compound & space group & observed & method & unit-cell parameter a [Å] & cell parameter along the c axis [Å] \\
\hline
α-Zr & P63/mmc & a = 3.23, c = 5.15 Å (α, hcp, phase stable below 840 C) & r²SCAN+D3 & 3.225 & 5.125 \\